Simulation summary

Calculations on the reaction CH$_3$CH$_2$I* → CH$_2$CH$_2$I* + H* on Ru(0001) precovered with 1.3 hfac per nm² (1.59 nm² cell, hfac: hexafluoroacetylacetonate) with harmonic transition-state theory on rev-vdW-DF2 (remark: this method missed its lab check on clean surfaces' barriers; any barrier to entering the layer is left out; may be too fast, as any rise to the separated fragments isn't counted; a reactant or product has no intact minimum; further bonds break past the saddle) yield a log10 of the probability of reaction per impinging gas molecule at 300 °C, provided the layer does not block it of 0.0.

Calculations on the reaction Cu(P(CH3)3)(Cp)* → Cu(Cp)* + P(CH3)3* on Al-terminated θ-CuAl2(001) precovered with 6.6 CH3 per nm² (cell cross-section 1.83 nm^2) with harmonic transition-state theory on RPBE//rev-vdW-DF2 (remark: the surface itself rearranges; the layer rearranges into a higher form than its reference, and a lower one may exist; may be too fast, as any rise to the separated fragments isn't counted) yield a log10 of the probability of reaction per impinging gas molecule at 300 °C, provided the layer does not block it of -30.6.

Calculations on the reaction Mo((CH3)3CN)2(N(CH3)2)2* → Mo((CH3)3CN)2(CH3NCH2)(N(CH3)2)* + H* on Si-terminated tetragonal MoSi2(112) precovered with 2.4 N(CH3)2 per nm² (cell cross-section 1.65 nm^2) with harmonic transition-state theory on RPBE//rev-vdW-DF2 (remark: may be too fast, as any rise to the separated fragments isn't counted) yield a log10 of the probability of reaction per impinging gas molecule at 300 °C, provided the layer does not block it of -52.6.

With harmonic transition-state theory on rev-vdW-DF2, we obtain for *HCOOH → *COOH + *H on N(CH$_3$)$_2$*-precovered Mo(321), 3.6 N(CH$_3$)$_2$* nm⁻² (cell cross-section 1.11 nm^2) (remark: this method missed its lab check on clean surfaces' barriers; any barrier to entering the layer is left out) a log10 of the probability of reaction per impinging gas molecule at 300 °C, provided the layer does not block it of 0.0.

Calculations on the reaction CH3CH2OH* → CH3CH2O* + H* on Rh(111) precovered with 3.0 PF3 per nm² (1.01 nm² cell) with harmonic transition-state theory on optB88-vdW//rev-vdW-DF2 (remark: the same calculation in rev-vdW-DF2 missed its lab check on clean surfaces' barriers; any barrier to entering the layer is left out) yield a log10 of the probability of reaction per impinging gas molecule at 300 °C, provided the layer does not block it of -1.5.

With harmonic transition-state theory on optB88-vdW//rev-vdW-DF2, we obtain for AlCl3* ⟶ AlCl2* + Cl* on a 5.6 nm⁻² Cl-precovered, Al-terminated RuAl(100) surface (in-plane cell area 1.07 nm²) (remark: the same calculation in rev-vdW-DF2 missed its lab check on clean surfaces' barriers; the saddle has no imaginary mode on a rigid slab; the search may have missed a lower arrangement of the layer; any barrier to entering the layer is left out; may be too fast, as any rise to the separated fragments isn't counted) a log10 of the probability of reaction per impinging gas molecule at 300 °C, provided the layer does not block it of 0.0.

Calculations on the dissociation of adsorbed IrCl(CO)$_3$ into adsorbed Ir(CO)$_3$ and Cl on C$_2$H$_5$-precovered Al/Ir-terminated IrAl(110) (3.9 C$_2$H$_5$/nm²) (cell cross-section 1.02 nm^2) with harmonic transition-state theory on RPBE//rev-vdW-DF2 (remark: the saddle has no imaginary mode on a rigid slab; any barrier to entering the layer is left out; may be too fast, as any rise to the separated fragments isn't counted) yield a log10 of the probability of reaction per impinging gas molecule at 300 °C, provided the layer does not block it of -7.3.

With harmonic transition-state theory on rev-vdW-DF2, we obtain for the dissociation of adsorbed NH$_3$ into adsorbed NH$_2$ and H on the Ir(211) surface precovered with 1.6 MeCp ligands per nm² (cell cross-section 1.82 nm^2) (remark: this method missed its lab check on clean surfaces' barriers; any barrier to entering the layer is left out) a log10 of the probability of reaction per impinging gas molecule at 300 °C, provided the layer does not block it of -0.1.

With harmonic transition-state theory on RPBE//rev-vdW-DF2, we obtain for the reaction SiCl4* → SiCl3* + Cl* on Ru/Si-terminated CsCl-type RuSi(110) precovered with 6.2 CO per nm² (0.97 nm² cell) (remark: may be too fast, as any rise to the separated fragments isn't counted; DFT didn't follow the whole path) a log10 of the probability of reaction per impinging gas molecule at 300 °C, provided the layer does not block it of -26.6.

With harmonic transition-state theory on optB88-vdW//rev-vdW-DF2, we obtain for the reaction Si2H6* → 2 SiH3* on Si-terminated NiSi2(111) precovered with 5.2 CH2CHCH2 per nm² (1.15 nm² cell) (remark: the same calculation in rev-vdW-DF2 missed its lab check on clean surfaces' barriers; the layer has a lower arrangement that the search missed; the surface itself rearranges; counts from the reactant's rearranged layer; the search may have missed a lower arrangement of the layer; no saddle, and the path may rise further) a log10 of the probability of reaction per impinging gas molecule at 300 °C, provided the layer does not block it of -21.0.

Calculations on the surface reaction Si$_3$H$_8$* → SiH$_3$SiHSiH$_3$* + H* over NiSi(111) (Ni/Si termination) at an acac coverage of 1.9 per nm² (1.54 nm² cell, acac: acetylacetonate) with harmonic transition-state theory on optB88-vdW//rev-vdW-DF2 (remark: the same calculation in rev-vdW-DF2 missed its lab check on clean surfaces' barriers; any barrier to entering the layer is left out) yield a log10 of the probability of reaction per impinging gas molecule at 300 °C, provided the layer does not block it of -0.1.

Calculations on the surface reaction SiH$_3$N(CH$_3$)$_2$* ⟶ SiH$_2$N(CH$_3$)$_2$* + H* over Si-terminated MnP-type RhSi (011) (b < a < c) bearing 12.6 Si per nm² of precoverage (cell cross-section 1.58 nm^2) with harmonic transition-state theory on RPBE//rev-vdW-DF2 (remark: the search may have missed a lower arrangement of the layer; may be too fast, as any rise to the separated fragments isn't counted) yield a log10 of the reactive sticking probability at 300 °C of -13.2.

Calculations on the reaction Co(CO)$_4$* → Co(CO)$_3$* + CO* on Si-terminated CoSi$_2$(111) whose surface already holds 5.4 CH$_3$ per nm² (cell cross-section 1.12 nm^2) with harmonic transition-state theory on optB88-vdW//rev-vdW-DF2 (remark: the same calculation in rev-vdW-DF2 missed its lab check on clean surfaces' barriers; the surface itself rearranges; any barrier to entering the layer is left out; only an estimate, as no saddle converged; may be too fast, as any rise to the separated fragments isn't counted) yield a log10 of the probability of reaction per impinging gas molecule at 300 °C, provided the layer does not block it of 0.0.

Calculations on the reaction ScCp3* → ScCp2* + (Cp)* on Al/Sc-terminated Al3Sc(111) precovered with 6.9 H per nm² (cell cross-section 2.03 nm^2) with harmonic transition-state theory on RPBE//rev-vdW-DF2 (remark: the surface itself rearranges; the search may have missed a lower arrangement of the layer; any barrier to entering the layer is left out; only an estimate, as no saddle converged; may be too fast, as any rise to the separated fragments isn't counted) yield a log10 of the probability of reaction per impinging gas molecule at 300 °C, provided the layer does not block it of -12.3.

With harmonic transition-state theory on RPBE//rev-vdW-DF2, we obtain for the dissociation of SiH$_3$CH$_3$* into SiH$_2$CH$_3$* and H* on the Si-terminated C54 TiSi$_2$(111) surface precovered with 8.8 Br atoms/nm² (cell cross-section 1.36 nm^2) (remark: the layer has a lower arrangement that the search missed; the surface itself rearranges; the search may have missed a lower arrangement of the layer; may include a further rebuilding of the surface; the layer is metastable) a log10 of the probability of reaction per impinging gas molecule at 300 °C, provided the layer does not block it of -19.7.

With harmonic transition-state theory on RPBE//rev-vdW-DF2, we obtain for the reaction Co(Me-amd)2* → Co(CH3NC(CH3)NCH2)(Me-amd)* + H* on Co/Si-terminated CoSi(100) precovered with 10.2 H per nm² (1.56 nm² cell, Me-amd: N,N'-dimethylacetamidinate) (remark: the barrier may be far too high, as the path may not begin at the reactant's lowest pose; any barrier to entering the layer is left out; may be too fast, as any rise to the separated fragments isn't counted) a log10 of the probability of reaction per impinging gas molecule at 300 °C, provided the layer does not block it of -25.6.

With harmonic transition-state theory on RPBE//rev-vdW-DF2, we obtain for the reaction Pt(CH3)2(CO)2* → Pt(CH2)(CH3)(CO)2* + H* on Si-terminated PtSi(011) (axes b < a < c) precovered with 3.8 CH3 per nm² (cell cross-section 1.58 nm^2) (remark: may be too fast, as any rise to the separated fragments isn't counted) a log10 of the probability of reaction per impinging gas molecule at 300 °C, provided the layer does not block it of -18.6.

Calculations on the reaction TiBr4* → TiBr3* + Br* on Al-terminated Al3Ti(110) precovered with 3.6 CH3CH(CH2)CH3 per nm² (1.4 nm² cell) with harmonic transition-state theory on optB88-vdW//rev-vdW-DF2 (remark: the same calculation in rev-vdW-DF2 missed its lab check on clean surfaces' barriers; the layer rearranges into a higher form than its reference, and a lower one may exist; may be too fast, as any rise to the separated fragments isn't counted) yield a log10 of the probability of reaction per impinging gas molecule at 300 °C, provided the layer does not block it of -8.8.

With harmonic transition-state theory on RPBE//rev-vdW-DF2, we obtain for the reaction SiH3CH3* → CH3* + SiH3* on Ni-terminated δ-Ni2Si(100) (axes b < a < c) precovered with 2.9 CH2CHCH2 per nm² (1.05 nm² cell) (remark: the barrier may be too high, as the path starts above the reactants' lowest state; the layer rearranges into a higher form than its reference, and a lower one may exist; an earlier saddle may be higher) a log10 of the probability of reaction per impinging gas molecule at 300 °C, provided the layer does not block it of -16.3.

With harmonic transition-state theory on optB88-vdW//rev-vdW-DF2, we obtain for the reaction Co(CO)$_4$* → Co(CO)$_3$* + CO* on Al/Co-terminated CoAl(110) precovered with 2.2 CH$_3$CH(CH$_2$)CH$_3$ per nm² (cell cross-section 0.91 nm^2) (remark: the same calculation in rev-vdW-DF2 missed its lab check on clean surfaces' barriers; may be too fast, as any rise to the separated fragments isn't counted) a log10 of the probability of reaction per impinging gas molecule at 300 °C, provided the layer does not block it of 0.0.

Calculations on MoBr$_4$* → MoBr$_3$* + Br* on I-precovered, Si-terminated Mo$_3$Si(110) (5.9 I/nm²) (cell cross-section 1.35 nm^2) with harmonic transition-state theory on RPBE//rev-vdW-DF2 (remark: any barrier to entering the layer is left out; may be too fast, as any rise to the separated fragments isn't counted) yield a log10 of the probability of reaction per impinging gas molecule at 300 °C, provided the layer does not block it of -20.1.